| Compound | Space group | experiment | Method | Result |
|---|---|---|---|---|
| chalcopyrite-type zinc germanium phosphide | - | hole mass 0.5 m_e (chalcopyrite) | DFT-r2SCAN | electron density of states mass 1.1 m_e; effective density of conduction states at 300 K 3e+19 per cm³; distance to the next conduction band 0.00 eV; hole mass 0.39 m_e; hole density of states mass 0.53 m_e; effective density of valence states at 300 K 9.6e+18 per cm³ |
| Br1 I2 K7 O2 | I4/mmm, tetragonal | - | r²SCAN+rVV10 | electron density of states mass 0.38 m_e; effective density of conduction states at 300 K 5.9e+18 per cm³; distance to the next conduction band 0.75 eV; hole mass 2.1 m_e; hole density of states mass 5.3 m_e; effective density of valence states at 300 K 3.1e+20 per cm³ |
| CsYHgSe3 | Cmcm | - | r²SCAN+rVV10 | electron density of states mass 0.29 m_e; effective density of conduction states at 300 K 4e+18 per cm³; distance to the next conduction band 0.73 eV; hole mass 0.69 m_e; hole density of states mass 1.1 m_e; effective density of valence states at 300 K 2.7e+19 per cm³ |
| Be2 F8 Tl1 V1 | R-3, rhombohedral | - | r²SCAN+U | electron density of states mass 34 m_e; effective density of conduction states at 300 K 4.9e+21 per cm³; distance to the next conduction band of its spin 2.17 eV; distance to the conduction bottom of the other spin 1.28 eV; hole mass 41 m_e; hole density of states mass 20 m_e |